{"compound": "Si0.5Ge0.5(100)-(2×1) with the dangling bond of each dimer atom saturated by one Cl", "system": "Si3H8 adsorbed, 1.22 nm² cell", "method": "r²SCAN+rVV10", "remark": "one random arrangement of the alloy", "shortest distance from the molecule's Si to the surface's Cl [Å]": 3.79}